{"formula": "CdSnO3", "sg": "R32", "xc": "r2SCAN+D3(BJ)", "remark": "doubtful", "directionally averaged hole effective mass (harmonic mean) [m_0]": 1.645}
{"formula": "TaTiIr2", "sg": "P4/mmm", "xc": "optB88-vdW", "formation enthalpy [eV per atom]": -0.8}
{"formula": "SnTi3O8", "sg": "P3m1", "xc": "PBEsol", "calculated energy band gap [eV]": 3.3}
{"formula": "GdNb3O9", "sg": "C2/m", "xc": "PBE+U", "unit-cell edge length a [angstrom]": 12.67, "length of lattice vector b [angstrom]": 7.649, "c-axis lattice parameter [angstrom]": 6.562, "conventional unit-cell parameter β [deg]": 94.50}
{"formula": "Ta5V5N12", "sg": "P321", "xc": "PBEsol", "formation enthalpy [eV per atom]": -1.2}
{"formula": "AlB2-type NbB2", "xc": "WC", "D(E) averaged from about 0.2 eV below to about 0.2 eV above E_F [states/eV per atom]": 0.338, "avg. Fermi velocity v_F [10⁵ m/s]": 8.256}
{"formula": "BaPTe3", "sg": "P2_1/c", "xc": "PBE", "remark": "doubtful: it includes the strain energy of another functional's geometry", "formation enthalpy [eV per atom]": -0.7}
{"formula": "HfMoTi2O8", "sg": "P2", "xc": "PBE", "magnetization M [μB/atom]": 0.2}
{"formula": "MoSTe", "sg": "P3m1", "xc": "PBE+D3(BJ)", "formation enthalpy [eV per atom]": -0.6}
{"formula": "Sr2ZrSnO6", "sg": "P4/mmm", "case": "cell parameters taken from Sr2RuSnO6", "xc": "PBE", "calculated direct gap E_g,dir [eV]": 3.530}
{"formula": "wurtzite ZnS", "sg": "P63mc", "case": "started as wurtzite", "xc": "MS2", "remark": "doubtful: it includes the strain energy of another functional's geometry", "total energy with respect to the P63mc structure (form 1) [meV/atom]": 1.71}
{"formula": "Cd3Hg2S3Se2", "sg": "R3m", "case": "under biaxial strain of -1% in the (0001) plane", "xc": "PBEsol+D3", "energy difference ΔE with respect to the unstrained lattice [meV/atom]": 1.589, "mean biaxial stress (tension positive) [GPa]": -0.981}
{"formula": "InAlN2", "sg": "P3m1", "case": "uniaxial strain ∥ [0001]: +1%", "lab value": "Al0.5In0.5N (alloy, wurtzite, P63mc): optical gap = 2.56 eV (film, sputtered on sapphire, degenerate n-type 10^20-10^21 cm-3, Burstein-Moss shifted)", "xc": "PBEsol", "calculated energy band gap [eV]": 0.8}
{"formula": "Ag4PdNiSn2", "sg": "Pm", "case": "under biaxial strain of +1% in the (001) plane", "xc": "MACE-MPA-0 (machine-learned potential)", "energy difference ΔE with respect to the unstrained lattice [meV/atom]": 1.134, "mean biaxial stress (tension positive) [GPa]": 1.035}
{"formula": "VZr2CN2", "sg": "P3m1", "xc": "PBE", "density ρ [g cm⁻³]": 6.731, "⟨d_NN⟩ [angstrom]": 2.207, "unit-cell edge length a [angstrom]": 3.197, "c-axis lattice parameter [angstrom]": 7.620, "mean bond length between the V site and its 6 nearest neighbours [angstrom]": 2.173}
{"formula": "Ti2NbMoS8", "sg": "C2/m", "case": "under biaxial strain of -1% in the (100) plane", "xc": "PBEsol", "volume [A^3/atom]": 18}
{"formula": "cubic LaAlO3", "case": "under biaxial strain of +1.6% in the (001) plane", "xc": "PBEsol", "energy difference ΔE with respect to the unstrained lattice [meV/atom]": 6.217, "mean biaxial stress (tension positive) [GPa]": 5.914}
{"formula": "AsAl3B4N8", "sg": "Pmm2", "xc": "LDA", "calculated energy band gap [eV]": 0.0}
{"formula": "rock salt AgCl", "case": "-3% (111) biaxial strain, out-of-plane dimension fixed", "lab value": "unstrained AgCl (Fm-3m): smallest direct gap = 5.15 eV", "xc": "HSE06@PBE", "calculated direct gap E_g,dir [eV]": 4.353}
{"formula": "HfNiSn half-Heusler", "case": "uniaxial strain ∥ [111]: -1.5%", "xc": "LDA", "energy difference ΔE with respect to the unstrained lattice [meV/atom]": 2.763, "uniaxial normal stress (compression negative) [GPa]": -3.167}
{"formula": "TiSiO4", "sg": "Imm2", "case": "under an applied pressure of 7.5 GPa", "xc": "r2SCAN", "unit-cell edge length a [angstrom]": 5.476, "length of lattice vector b [angstrom]": 7.700, "c-axis lattice parameter [angstrom]": 9.186, "density ρ [g cm⁻³]": 2.400, "⟨d_NN⟩ [angstrom]": 1.644, "mean bond length between the Ti site and its 4 nearest neighbours [angstrom]": 1.796}
{"formula": "SrRuO3", "sg": "I4/mcm", "lab value": "SrRuO3 (orthorhombic perovskite, Pnma): density = 6518 kg/m³", "xc": "PBE", "unit-cell edge length a [angstrom]": 5.559, "c-axis lattice parameter [angstrom]": 8.046, "density ρ [g cm⁻³]": 6.322, "⟨d_NN⟩ [angstrom]": 2.116, "shortest Ru–X distance (X any atom) [angstrom]": 2.000}
{"formula": "Zn2NBr", "case": "freestanding sheet, cell parameters taken from Zn2NCl", "xc": "PW91", "remark": "doubtful", "E_vac − E_VBM [eV]": 4.1}
{"formula": "half-Heusler LiZnP", "case": "under biaxial strain of +1% in the (001) plane", "xc": "PET-OMAD-S (machine-learned potential)", "energy difference ΔE with respect to the unstrained lattice [meV/atom]": 1.316, "mean biaxial stress (tension positive) [GPa]": 1.377}